First-principles data

formula, symmetry, method, result
Cu14RhNi, No. 38, r²SCAN, average volume per atom 12 Å³ per atom
InCaLi2, No. 225, r²SCAN, E_form -0.3 eV atom⁻¹